Simulation summary

Calculations on the (110) surface of GeNiSi in F-43m (7.9 Å film) with DFT (PBEsol) (remark: doubtful: it includes the strain energy of another functional's geometry) yield a surface energy of 1.14 J/m2.

Calculations on the (11-20) surface of AlGaO3 in R-3, No. 148 (7.3 Å thick film) with DFT (PBEsol) yield a surface energy of 1.77 J/m2.